{"formula": "Sr(NO3)2", "sg": "Pa-3", "case": "ion: H, by: interstitial, directions: 3", "xc": "a search for hops corrected in HSE06 (with a learned potential, which alone relaxed some or all structures)", "migration barrier for interstitial H in all three directions, by HSE06 [eV]": 0.39}
{"formula": "DyAlO3 perovskite", "case": "ion: H, by: interstitial, directions: 3", "xc": "a search for hops corrected in HSE06 (with a learned potential, which alone relaxed some or all structures)", "migration barrier for interstitial H in all three directions, by HSE06 [eV]": 0.66}
{"formula": "Dy2Mo3O12", "sg": "P-42_1m", "xc": "a search for hops corrected in HSE06 (with a learned potential, which alone relaxed some or all structures)", "remark": "here with no correction for the supercell's size", "migration barrier for interstitial H in all three directions, by HSE06 [eV]": 1.97}
{"formula": "PrAlO3", "sg": "R-3c", "case": "ion: H, by: interstitial, directions: 3", "xc": "a search for hops corrected in HSE06 (with a learned potential, which alone relaxed some or all structures)", "migration barrier for interstitial H in all three directions, by HSE06 [eV]": 0.34}
{"formula": "LaLuO3", "sg": "Pnma", "xc": "HSE06 (on a learned potential's structures, which DFT didn't relax again where its forces were small, with any size correction from that potential's own relaxations, and in HSE06's lattice)", "migration barrier for interstitial H in all three directions, by HSE06 [eV]": 0.53}
{"formula": "double perovskite Ba2ScNbO6", "sg": "Fm-3m", "case": "ion: H, by: interstitial, directions: 3", "xc": "HSE06 (on a learned potential's structures, which DFT didn't relax again where its forces were small, with any size correction from that potential's own relaxations, and in HSE06's lattice)", "migration barrier for interstitial H in all three directions, by HSE06 [eV]": 0.46}
{"formula": "HoAsO4", "sg": "I41/amd", "case": "ion: H, by: interstitial, directions: 3", "xc": "HSE06 (on a learned potential's structures, which DFT didn't relax again where its forces were small, with any size correction from that potential's own relaxations, and in HSE06's lattice)", "migration barrier for interstitial H in all three directions, by HSE06 [eV]": 0.49}